Simulation summary

trigonal In₂O₃ (indium sesquioxide) (space group P3̄), (0001) surface
functional: r2SCAN+rVV10
ionization potential (semilocal DFT): 8.15 eV
semilocal EA: 6.75 eV
measured: In2O3 (Ia-3): ionisation energy = 8.15 eV, electron affinity = 4.5 eV

monoclinic HfRe₂N₆(010) (space group C2/c)
functional: r2SCAN+rVV10
remark: a learned potential puts a cut that couldn't be used 0.29 J/m² lower
ionization potential (semilocal DFT): 7.52 eV
semilocal EA: 6.20 eV

KBeAs (space group P4/nmm), (001) surface
functional: r2SCAN+rVV10
ionization potential (semilocal DFT): 1.55 eV
semilocal EA: 0.20 eV

Li2CdSnS4 (space group C2), (001) surface
functional: r2SCAN+rVV10
ionization potential (semilocal DFT): 6.94 eV
semilocal EA: 4.72 eV